{"compound": "BiInTeSe", "space_group": "R3m", "method": "HSE06+D3", "calculated energy band gap [eV]": 0.0}
{"compound": "Mo4Nb3Sr3S14F3", "space_group": "P-6, No. 174", "system": "temperature: 300", "method": "Boltzmann equation in the hybrid HSE06", "orientationally averaged κph at T = 300 K from the BTE with HSE06 force constants [W/m-K]": 2.49, "smallest principal value of the lattice thermal conductivity tensor at 300 K (HSE06) [W/m-K]": 0.18, "lattice thermal conductivity anisotropy κ_max/κ_min at 300 K (HSE06)": 19.7, "HSE06 average phonon linewidth-to-frequency ratio at 300 K [%]": 3.7, "proportion of lattice thermal conductivity due to interband phonon tunnelling at 300 K (Boltzmann transport, HSE06) [%]": 14.20}
{"compound": "InSbS3", "space_group": "Pnma", "system": "(100) surface", "method": "r2SCAN+rVV10", "specific surface energy [J/m²]": 0.1}
{"compound": "Ga3In8AuCs8", "space_group": "R-3c, No. 167", "system": "temperature: 300", "method": "r2SCAN", "lattice thermal conductivity along [001] at 300 K obtained by solving the BTE with r2SCAN force constants [W/m-K]": 0.22}
{"compound": "Ag4CaBa", "space_group": "P6/mmm, No. 191", "method": "r2SCAN", "crystal density [g/cc]": 6.38, "formation energy ΔEcp relative to the most competing phases [meV atom⁻¹]": -1, "atomization energy per atom [eV per atom]": 2.88, "DOS at EF [per eV per atom]": 0.31}
{"compound": "Zr3TaO3NS4", "space_group": "C2/m", "method": "r2SCAN", "net magnetization [Bohr magnetons per atom]": 0.0}
{"compound": "ScCaAsF2(10-10) surface", "space_group": "P6_3mc, No. 186", "method": "r2SCAN", "specific surface energy [J/m²]": 0.8}
{"compound": "Ir4VNb2TaGe4", "space_group": "Pm, No. 6", "method": "r2SCAN", "crystal density [g/cc]": 13.28, "formation energy ΔEcp relative to the most competing phases [meV atom⁻¹]": 154, "atomization energy per atom [eV per atom]": 6.32, "DOS at EF [per eV per atom]": 0.38}
{"compound": "MnCs6O4", "space_group": "P6_3mc, No. 186", "method": "r2SCAN+U", "net magnetization [Bohr magnetons per atom]": 0.0}
{"compound": "PdSc2Si3", "space_group": "P6_3/mmc, No. 194", "method": "r2SCAN, with a core hole", "mean Pd 3d5/2 core-level binding energy from core-hole calculations [eV]": 337.55, "largest Pd 3d5/2 core-level shift between any two sites [eV]": 0.00}
{"compound": "GeSi5", "space_group": "I-4m2, No. 119", "system": "temperature: 300", "method": "r2SCAN+rVV10", "lattice thermal conductivity along [001] at 300 K obtained by solving the BTE with r2SCAN force constants [W/m-K]": 50.58}
{"compound": "AlBa3O4", "space_group": "I4/mcm, No. 140", "method": "r2SCAN", "crystal density [g/cc]": 5.62, "formation energy ΔEcp relative to the most competing phases [meV atom⁻¹]": 34, "atomization energy per atom [eV per atom]": 5.49, "DOS at EF [per eV per atom]": 0.09}
{"compound": "LiCuTe", "space_group": "F-43m", "method": "r2SCAN", "ΔHf [eV per atom]": -0.6}
{"compound": "ScMn2Na5F12", "space_group": "P-1, No. 2", "method": "a learned potential, harmonic, on a structure that the potential relaxed and DFT didn't", "MLIP-predicted lowest ω_opt(Γ) (< 0 if imaginary) [cm⁻¹]": 52, "highest zone-centre mode wavenumber from an ML force field neglecting LO/TO splitting [cm⁻¹]": 532, "minimum phonon frequency over cell-doubling q-points with a machine-learned interatomic potential (negative values denote imaginary frequencies) [cm⁻¹]": 46, "largest imaginary phonon frequency from a machine-learning potential (given as negative, 0 if none) [cm⁻¹]": 0, "MLIP maximum phonon frequency [cm⁻¹]": 578, "mean phonon frequency ⟨ω⟩ (MLIP) [cm⁻¹]": 242}
{"compound": "TiPt6Sn", "space_group": "Fm-3m", "method": "r2SCAN", "dω/dP of the highest-frequency Γ-point mode [cm⁻¹ per GPa]": 2.10, "Grüneisen parameter γ of the highest Γ-point mode": 2.59, "smallest zone-centre mode Grüneisen parameter γi (ω > 50 cm⁻¹)": 2.03, "bulk modulus from hydrostatic compression [GPa]": 239, "highest zone-centre vibrational wavenumber excluding the longitudinal-optical (LO) shift [cm⁻¹]": 194}
{"compound": "MgB2N2", "space_group": "R-3m", "system": "(10-14) surface", "method": "r2SCAN", "ionization potential [eV]": 2.3}
{"compound": "TlOH", "space_group": "R3m", "method": "optB86b-vdW", "ΔHf [eV per atom]": -0.8, "expt.": "TlOH (phase not stated): formation enthalpy -57.1 kcal/mol (298 K)"}
{"compound": "Li2ZnGa", "space_group": "F-43m", "method": "r2SCAN, from the optical spectrum", "Drude plasma frequency [eV]": 7.39}
{"compound": "ZnCu2GeO4", "space_group": "P2/m, No. 10", "method": "r2SCAN", "crystal density [g/cc]": 6.20, "formation energy ΔEcp relative to the most competing phases [meV atom⁻¹]": 39, "atomization energy per atom [eV per atom]": 4.32}
{"compound": "Li3Lu3Te2O12", "space_group": "Ia-3d", "method": "r2SCAN", "crystal density [g/cc]": 7.37, "formation energy ΔEcp relative to the most competing phases [meV atom⁻¹]": -21, "atomization energy per atom [eV per atom]": 5.35}
{"compound": "O3-NaTiO2", "space_group": "R-3m", "method": "r2SCAN", "bulk modulus B0 [GPa]": 133}
{"compound": "Cd2Te3Br4", "space_group": "P-3m1, No. 164", "method": "r2SCAN+D4", "net magnetization [Bohr magnetons per atom]": 0.0}
{"compound": "MgZn3Sb4", "space_group": "Pc", "system": "temperature: 600, bands: hse06, carriers: holes, doping: 19", "method": "phonons at Γ and the response to a field (r2SCAN+rVV10)", "total (electronic + ionic) dielectric constant passed to AMSET": 25.6, "effective polar optical phonon energy [meV]": 16}
{"compound": "CdK2GeSe2S2", "space_group": "Fmm2, No. 42", "method": "r2SCANh, of the electrons alone, at long wavelengths", "refractive index anisotropy (Δn)": 0.342, "index of refraction": 2.130}
{"compound": "Ni2Y3B6", "space_group": "Immm, No. 71", "method": "isotropic Eliashberg theory in PBEsol", "isotropic Eliashberg Tc [K]": 0.4}
{"compound": "Co4Na3As4", "space_group": "I-43m, No. 217", "system": "double counting: fixed, bands: r2scan, kelvin: 600, wavelength: 5000", "method": "r2SCAN+DMFT at 600 K with no U on the anions and a fixed double counting, paramagnetic, from the conductivity under 0.5 eV", "effective plasma frequency ωp from the DMFT optical spectral weight below 0.5 eV [eV]": 3.11}
{"compound": "VRuO4", "space_group": "I4_1md, No. 109", "system": "double counting: following, bands: r2scan, kelvin: 600", "method": "r2SCAN+DMFT at 600 K, paramagnetic, with an assumed rate for phonons", "DMFT resistivity at 600 K [micro-ohm cm]": 469}
{"compound": "Bi6Mg5CaBa3(10-10) surface", "space_group": "P31m, No. 157", "method": "r2SCAN", "specific surface energy [J/m²]": 0.5}
{"compound": "WSr2O5", "space_group": "Pna2_1, No. 33", "method": "r2SCAN+U", "ΔHf [eV per atom]": -2.9}
{"compound": "Al2ZnAs2Te", "space_group": "Pmn2_1, No. 31", "method": "r2SCAN", "shear modulus G [GPa]": 37, "elastic modulus (E) [GPa]": 94}
{"compound": "Nb3TiLaSr3O12", "space_group": "R-3m, No. 166", "method": "r2SCAN, from the optical spectrum", "Drude plasma frequency [eV]": 4.11}
{"compound": "AlAuO2", "space_group": "Pna2_1, No. 33", "method": "r2SCAN+rVV10", "net magnetization [Bohr magnetons per atom]": 0.0}